Computed values

When the (11-20) PbSnSe2 surface [#166] (10.6 Å slab) is calculated with mBEEF, the work function is 4.30 eV.

We ran vdW-DF2 on the (110) surface of Pd3AuZn4 [P4/mmm] (4.1 Å film) and found that its work function is 4.47 eV.

We ran r²SCAN on the (010) La6C2N surface [#12] (7.3 Å slab) and found that its work function is 2.45 eV.

When the (11-20) BaIrGa2 surface [#166] (12.8 Å slab) is calculated with HISS, the work function is 3.20 eV.

When the (100) WPt2Ni2 surface [#12] (9.0 Å slab) is calculated with r²SCAN, the work function is 5.01 eV.

When the (110) La2Rh2Au surface [#65] (11.4 Å slab) is calculated with HISS, the work function is 2.59 eV.

When the (100) ZrRu2Si2 surface [#139] (4.1 Å slab) is calculated with HISS, the work function is 4.96 eV.

We ran PBEsol on the (11-20) PtPd2Te3Se3 surface [#156] (3.9 Å slab) and found that its work function is 4.57 eV.

When the (100) Ti3MoGa2 surface [#65] (6.4 Å slab) is calculated with PBEsol, the work function is 4.58 eV.

When the (101) VRh surface [#123] (8.7 Å slab) is calculated with PBEsol, the work function is 4.86 eV.

When the (10-11) surface of Ir3Rh3Pt [R-3] (11.2 Å film) is calculated with BEEF-vdW, the work function is 5.07 eV.

When the (110) Sr4Cu2Al3 surface [#12] (15.5 Å slab) is calculated with PBEsol, the work function is 2.65 eV.